Simulation summary

[PET-OMat-S (machine-learned potential)] Zr3NbC2N2 [P-6m2, No. 187], neutral vacant zirconium site (Va_{Zr}) (next to 3 C and 3 N), 32-atom cell, μi = μi(pure element): defect formation enthalpy ΔHf = 5.68 eV
[DFT (PBEsol)] Rh5Ni2 [I4/mmm], neutral Ni vacancy, 35-atom cell, Rh-rich: defect formation enthalpy ΔHf = 1.73 eV
[MACE-MPA-0 (machine-learned potential)] YZnRhGe2 [I-4m2, No. 119], neutral vacant zinc site (Va_{Zn}), 25-atom cell, μi = μi(pure element): defect formation enthalpy ΔHf = 0.08 eV
[DFT (PBEsol)] MoMn2Co [Fm-3m, No. 225], neutral cobalt-on-manganese antisite defect (Co_{Mn}), 32-atom cell, μi = μi(pure element) (remark: doubtful): defect formation enthalpy ΔHf = 0.46 eV